DFT results

Calculations on (SF3)(BF4) in P23 (element: S) with BSE on r2SCAN yield a depth of the S K edge's first peak under the conduction band by the Bethe-Salpeter equation of 7.8 eV and a linear dichroism of the S K edge of 0.00 Mb.